DFT results

According to LDA, SrPbZrTiO6 (I-4) (remark: doubtful) has a mean electron effective mass of 0.76 m_e. According to LDA, Y$_3$In$_2$Al$_2$GaN$_8$ (Cm, monoclinic) (+2.4% uniaxial strain along [100], other dimensions held) has a mean electron effective mass of 0.53 m_e. According to PBEsol, Sr3ZrHfTiO9 (Amm2) (at 5 GPa) has a mean electron effective mass of 0.60 m_e. At the r2SCAN level, MgTaNbO$_6$ (P$\bar{4}$2$_1$m, tetragonal) shows a mean electron effective mass of 2.06 m_e. According to PBE, SrAl2ZrO6 (R32) has a mean electron effective mass of 1.92 m_e. According to PBEsol+D3(BJ), PbSi2C3 (Imm2) (+0.8% uniaxial strain along [010]) has a mean electron effective mass of 0.28 m_e. At the PBEsol level, Cd$_4$Zn$_2$SSe$_5$ (P3m1, trigonal) (-1.5% biaxial strain in the (0001) plane) shows a mean electron effective mass of 0.07 m_e. According to PBEsol, a sheet of ZrHf3S8 (remark: doubtful) has a mean electron effective mass of 0.46 m_e.